Simulation summary

Hg$_3$CdRh$_2$ (Cmmm) / HSE06 hybrid DFT / electronic density of states near the Fermi level (within about 0.2 eV) 0.258 states/eV per atom